Computed values

We ran r²SCAN on CeLaNi2O6 (space group R32, No. 155) and found that its mean atomic volume is 11.1 Å3/atom.
We ran LDA on SnPtSe4 (space group P2/m) and found that its mean atomic volume is 23.1 Å3/atom.